Formula & Symmetry & System & Theory & Result \\
\hline
Ba2Rh2Zn & R-3m & -0.8% biaxial strain parallel to (10-10) & PBEsol & a-axis length 4.428 Å; lattice parameter c 28.04 Å; ρ 5.744 g/cm³; average nearest-neighbor distance 2.702 Å; minimum first-shell coordination distance d_min of Rh 2.577 Å; d_max from Rh to its first coordination shell 2.890 Å \\
Ag2CdGeSe3Te & Cm & - & r2SCAN & a-axis length 8.579 Å; cell parameter along the b axis 8.427 Å; lattice parameter c 7.441 Å; ρ 5.720 g/cm³; average nearest-neighbor distance 2.515 Å; interaxial angle β in the conventional cell 124.3 degrees \\
Zr3Fe2Cu & P4/mmm & - & r2SCAN & a-axis length 3.154 Å; lattice parameter c 9.798 Å; ρ 7.650 g/cm³; average nearest-neighbor distance 2.750 Å \\
ordered CaAlSi0.5Ge0.5O4F & C2 & - & HSE06 & a-axis length 6.531 Å; cell parameter along the b axis 8.591 Å; lattice parameter c 7.033 Å; ρ 3.733 g/cm³; average nearest-neighbor distance 1.805 Å; interaxial angle β in the conventional cell 115.4 degrees \\